DFT-r2SCAN gives In₅Cu₂Zr₄ [P2/m, #10] a formation energy from the elements of -0.34 eV atom⁻¹.

DFT-r2SCAN predicts that Cr₈Cu₃AgSe₁₆ [R3m, #160] has a formation energy from the elements of -0.69 eV atom⁻¹.

r2SCAN+rVV10 gives ThBaCs₂Se₄ [P2/m, #10] a formation energy from the elements of -1.97 eV atom⁻¹.

r2SCAN+U gives CrFe₄Li₃O₈ [C2/m, #12] a formation energy from the elements of -1.91 eV atom⁻¹.

DFT-r2SCAN gives Zn₈Cu₄Mg [I4/m, #87] a formation energy from the elements of -0.07 eV atom⁻¹.

DFT-r2SCAN predicts that ScMgZrTi [P4mm] has a formation energy from the elements of 0.04 eV atom⁻¹.

r2SCAN+rVV10 predicts that Bi₂In₂Ba₂Sb [C2/m, #12] has a formation energy from the elements of -0.65 eV atom⁻¹.

DFT-r2SCAN gives CoBa₂N₂ [I4/mmm, #139] a formation energy from the elements of -0.57 eV atom⁻¹.

DFT-r2SCAN gives Sn₂AuPtLa [P4/nmm, #129] a formation energy from the elements of -0.87 eV atom⁻¹.

DFT-r2SCAN predicts that Nb₄AmKO₁₂ [Amm2, #38] has a formation energy from the elements of -2.89 eV atom⁻¹.

DFT-r2SCAN predicts that Y3RhAg2In3 [P-62m] has a formation energy from the elements of -0.61 eV atom⁻¹.

DFT-r2SCAN gives Al₄Ru₅Mn [P4/mmm, #123] a formation energy from the elements of -0.60 eV atom⁻¹.

DFT-r2SCAN predicts that Ag₃Li₄KF₁₂ [Im-3, #204] has a formation energy from the elements of -2.25 eV atom⁻¹.

DFT-r2SCAN predicts that ZnCuCa [C2/m, #12] has a formation energy from the elements of -0.20 eV atom⁻¹.

r2SCAN+rVV10 gives C₁₈H₁₈N₂O [P2₁, #4] a formation energy from the elements of -0.06 eV atom⁻¹.

DFT-r2SCAN predicts that SnAlAu [P4/nmm, #129] has a formation energy from the elements of -0.18 eV atom⁻¹.

DFT-r2SCAN predicts that Cu₄Pt₄Rh [I4/mmm, #139] has a formation energy from the elements of -0.07 eV atom⁻¹.

DFT-r2SCAN gives AlGa₅Ti₆ [C2/m, #12] a formation energy from the elements of -0.52 eV atom⁻¹.

r2SCAN+rVV10 gives AgYTe₂ [C2, #5] a formation energy from the elements of -1.02 eV atom⁻¹.

DFT-r2SCAN predicts that KTcP₂O₈ [R-3, #148] has a formation energy from the elements of -2.14 eV atom⁻¹.

DFT-r2SCAN gives Gd3CuAl3Ge2 [P-62m] a formation energy from the elements of -0.69 eV atom⁻¹.

r2SCAN+U gives MnSb₃P₄O₁₆ [Pm, #6] a formation energy from the elements of -2.10 eV atom⁻¹.

DFT-r2SCAN gives SrAu₂S₄O₁₆ [C2/m, #12] a formation energy from the elements of -1.37 eV atom⁻¹.

r2SCAN+rVV10 gives CdH₄ [P1, #1] a formation energy from the elements of 0.07 eV atom⁻¹.